formula & case & method & remark & result \\
\hline
InGaZnO$_{4}$ in a low-density amorphous state at 5.53 g/cm³ & O atom (of a hydroxyl; neighbours Ga at 1.91 Å (which has 5 O), In at 2.18 Å (5 O); H at 0.973 Å; 0.97 Å from the defect) at interstitial H (charge -1; as a hydroxyl; nearest metals Ga at 2.4 Å, In at 2.8 Å, In at 2.8 Å, Ga at 2.9 Å and Zn at 2.9 Å) & HSE06 on r2SCAN geometries & such values missed their lab check; a learned potential made the glass; it may ionize in a larger cell; metals trap two of the electrons, and in HSE06 such forms are almost never as stable as charge +1; includes a lasting rearrangement of the glass & oxygen-17 quadrupolar coupling C_Q -6.46 MHz; quadrupolar asymmetry 0.56 \\
amorphous In-Ga-Zn oxide (In:Ga:Zn = 4:2:3) & O atom (bonded to 3 In and 1 Ga; 3.94 Å from the defect) at an O vacancy holding two H (charge 0; as two H on metals; the missing O was bonded to 4 In; nearest metals In at 2.1 Å, In at 2.2 Å, In at 2.6 Å, In at 2.6 Å and In at 3.3 Å) & LAK on r2SCAN geometries & such values missed their lab check; a learned potential made the glass & oxygen-17 quadrupolar coupling C_Q 1.52 MHz \\
amorphous In-Ga-O with In:Ga = 2:1 & O atom (bonded to 2 In and 1 Ga at 1.86 to 2.29 Å), quenched structure 1, no defects & LAK on r2SCAN geometries & such values missed their lab check; a learned potential made the glass & oxygen-17 quadrupolar coupling C_Q 5.45 MHz \\
amorphous In-Zn-O with In:Zn = 1:2 & O atom (bonded to 3 In and 1 Zn; 2.56 Å from the defect) at interstitial H (charge -1; as H on metal; nearest metals Zn at 1.6 Å, In at 2.3 Å, In at 2.5 Å, Zn at 2.8 Å and In at 3.1 Å) & HSE06 on r2SCAN geometries & such values missed their lab check; a learned potential made the glass; the structure isn't a minimum in HSE06; usually not the lowest form at this charge; includes a lasting rearrangement of the glass & oxygen-17 quadrupolar coupling C_Q 3.77 MHz \\
amorphous-phase Ga$_{2}$O$_{3}$ & O atom (bonded to 3 Ga; 3.41 Å from the defect) at interstitial H (charge -1; as H on metal; nearest metals Ga at 1.6 Å, Ga at 2.2 Å, Ga at 2.5 Å, Ga at 2.6 Å and Ga at 3.2 Å) & LAK on r2SCAN geometries & such values missed their lab check; a learned potential made the glass; usually not the lowest form at this charge; includes a lasting rearrangement of the glass & oxygen-17 quadrupolar coupling C_Q 5.29 MHz \\
amorphous In-Ga-Zn oxide (In:Ga:Zn = 2:1:1) & O atom (bonded to 1 In, 1 Ga and 2 Zn at 1.90 to 2.28 Å), defect-free, quenched sample 5 & r2SCAN with semicore states & such values missed their lab check; a learned potential made the glass & oxygen-17 quadrupolar coupling C_Q -1.95 MHz \\
amorphous In-Zn-O with In:Zn = 1:5 & O atom (bonded to 4 Zn; to 5 Zn without the defect; 3.43 Å from the defect) at interstitial H (charge +1; as a hydroxyl; nearest metals Zn at 2.4 Å, Zn at 2.4 Å, Zn at 2.6 Å, Zn at 2.7 Å and Zn at 2.7 Å) & r2SCAN meta-GGA & such values missed their lab check; a learned potential made the glass & oxygen-17 quadrupolar coupling C_Q 1.81 MHz; quadrupolar asymmetry 0.65 \\
a-InGaZnO (In:Ga:Zn = 10:1:1) & O atom (bonded to 3 In and 1 Zn at 2.08 to 2.21 Å), quenched structure 4, no defects & r2SCAN meta-GGA & such values missed their lab check; a learned potential made the glass & oxygen-17 quadrupolar coupling C_Q 2.75 MHz; quadrupolar asymmetry 0.60 \\